Computed values

DFT-PBEsol gives the band of the twist of CH2 bonded to C and Si (mixed with the rock of CH3 bonded to C; the lower in wavenumber of 2 such; one mode per cell) at the reacting site after the step Si-H* + Si(nPr)(OMe)3 → Si-Si(nPr)(OMe)2* + MeOH on H–Si(100)(2×1) with one Si–H bond per dimer atom (in-plane cell area of 1.2 nm²) (remark: the product may have lower forms) a harmonic wavenumber of 954 cm-1.
HSE06 at r2SCAN's lattice gives C on O's site next to Lu on Hf's site in monoclinic HfO2 (P21/c) (charge +3, at a 3-fold site of O, C1 symmetry, local vibrational mode: the 3rd highest of 3, mostly of atoms other than the defect's C) (remark: its lab check passed, but had no case like this; the structure may be metastable in r2SCAN; may lie within the host's longitudinal optical band) a harmonic wavenumber of 860 cm-1.
DFT-r2SCAN gives the B–P complex (B(Si)–P(Si)) in alpha-quartz silicon dioxide (P3221) (charge 0, C1 symmetry, local vibrational mode: the 4th highest of 6, mainly a stretch of O-P, in a phonon gap) (remark: its lab check passed, but had no case like this) a harmonic wavenumber of 1005 cm-1 and a harmonic wavenumber (¹⁸O in place of ¹⁶O at an O 1.58 Å from the defect's P) of 975 cm-1.
DFT-PBEsol gives the band of the bend of NH bonded to two Si (2 modes per cell) at the reacting site after the step N-H* + SiH3(NiPr2) → N-SiH3* + HNiPr2 on β-Si3N4(0001) functionalized with NH2 at 6.0/nm² and NH at 6.0/nm² (in-plane cell area of 1.5 nm²) (remark: such values missed their lab check in r2SCAN+rVV10; the product may have lower forms) a harmonic wavenumber (intensity-weighted mean) of 1153 cm-1.
DFT-PBEsol predicts that the band of the O-H stretch of OH bonded to two Zr (4 modes per cell) at the reacting site before the step O-H* + MoO2Cl2 → O-MoO2Cl* + HCl on OH-terminated monoclinic ZrO2(-111) (4.5 bridging OH nm⁻²) (in-plane cell area of 1.3 nm²) (remark: such values missed their lab check in r2SCAN+rVV10) has a harmonic wavenumber (intensity-weighted mean) of 3661 cm-1.